DFT results

| compound | case | functional | remark | result |
|---|---|---|---|---|
| the second intermediate in the aqueous cleavage of the Ga-O bond of Ga(OH)2(H2O)-OSn(OH)3 (a cluster model of an oxide of In, Ga, Zn or Sn, such as IGZO or ITO) by oxalic acid | 3 further explicit waters, etchant at 1 mol/L, a path on which the metal first binds the new group; at this point: with the bond whole and a new group other than water on the metal | ωB97M-V/SMD//B3LYP-D4 | - | Ga-O Wiberg bond order (bond to the leaving group) 0.48; net atomic charge of the gallium centre from intrinsic atomic orbitals 1.33 e; net atomic charge of the leaving O from IAO population analysis -0.83 e |
| intermediate in the aqueous cleavage of the Ga-O bond of Ga(OH)2(H2O)-OSn(OH)3 (a cluster model of an oxide of In, Ga, Zn or Sn, such as IGZO or ITO) by HF2⁻ | 3 further explicit waters, etchant at 1 mol/L, a path on which the metal first binds the new group; at this point: with the bond whole and a new group other than water on the metal | ωB97M-V/SMD//B3LYP-D4 | - | Ga-O Wiberg bond order (bond to the leaving group) 0.46; net atomic charge of the gallium centre from intrinsic atomic orbitals 1.35 e; net atomic charge of the leaving O from IAO population analysis -0.83 e; WBI of the newly formed Ga–F bond 0.44 |
| TS2 for cleavage of the Ga–O bond of the Ga<sub>2</sub>O<sub>3</sub> model cluster GaF<sub>2</sub>(H<sub>2</sub>O)-OGa(OH)<sub>2</sub>(H<sub>2</sub>O) by H<sub>3</sub>PO<sub>4</sub> in water | 3 further explicit waters, etchant at 1 mol/L, a path on which the metal first binds the new group; at this point: 3 H transfers | ωB97M-V/SMD//B3LYP-D4 | - | Ga-O Wiberg bond order (bond to the leaving group) 0.41; net atomic charge of the gallium centre from intrinsic atomic orbitals 1.36 e; net atomic charge of the leaving O from IAO population analysis -0.81 e |
| intermediate in the aqueous cleavage of the Ga-O bond of Ga(OH)2(H2O)-OSn(OH)3 (a cluster model of an oxide of In, Ga, Zn or Sn, such as IGZO or ITO) by HF | 3 further explicit waters, etchant at 1 mol/L, a path on which the metal first binds the new group; at this point: with the bond whole and a new group other than water on the metal | ωB97M-V/SMD//B3LYP-D4 | - | Ga-O Wiberg bond order (bond to the leaving group) 0.52; net atomic charge of the gallium centre from intrinsic atomic orbitals 1.45 e; net atomic charge of the leaving O from IAO population analysis -0.83 e; WBI of the newly formed Ga–F bond 0.59 |
| intermediate in the aqueous cleavage of the Ga-O bond of Ga(OH)F(H2O)-OGa(OH)2(H2O) (a cluster model of Ga2O3) by H2O2 (keeping its O-O bond) | 3 further explicit waters, etchant at 1 mol/L, a path on which the metal first binds the new group; at this point: with the bond whole and a new group other than water on the metal | ωB97M-V/SMD//B3LYP-D4 | - | Ga-O Wiberg bond order (bond to the leaving group) 0.48; net atomic charge of the gallium centre from intrinsic atomic orbitals 1.39 e; net atomic charge of the leaving O from IAO population analysis -0.81 e |
| the second transition state in the aqueous cleavage of the Ga-O bond of Ga(OH)2(H2O)-OGa(OH)2(H2O) (a cluster model of Ga2O3) by Cl⁻ | 3 further explicit waters, etchant at 1 mol/L, a path on which the metal first binds the new group; at this point: Ga-O breaks | ωB97M-V/SMD//B3LYP-D4 | - | Ga-O Wiberg bond order (bond to the leaving group) 0.14; net atomic charge of the gallium centre from intrinsic atomic orbitals 1.18 e; net atomic charge of the leaving O from IAO population analysis -0.88 e |
| second transition state in the aqueous cleavage of the Ga-O bond of Ga(OH)2(H2O)-OGa(OH)2(H2O) (a cluster model of Ga2O3) by NH2OH (by its O) | 3 further explicit waters, etchant at 1 mol/L, a path on which the metal first binds the new group; at this point: 2 H transfers | ωB97M-V/SMD//B3LYP-D4 | - | Ga-O Wiberg bond order (bond to the leaving group) 0.64; net atomic charge of the gallium centre from intrinsic atomic orbitals 1.34 e; net atomic charge of the leaving O from IAO population analysis -0.96 e |
| second transition state in the aqueous cleavage of the Ga-O bond of Ga(OH)2(H2O)-OSn(OH)3 (a cluster model of an oxide of In, Ga, Zn or Sn, such as IGZO or ITO) by HCl | 3 further explicit waters, etchant at 1 mol/L, its parts already together, a path on which the metal first binds the new group; at this point: Ga-O breaks | ωB97M-V/SMD//B3LYP-D4 | the vibrations don't confirm a saddle | Ga-O Wiberg bond order (bond to the leaving group) 0.08; net atomic charge of the gallium centre from intrinsic atomic orbitals 1.20 e; net atomic charge of the leaving O from IAO population analysis -0.86 e |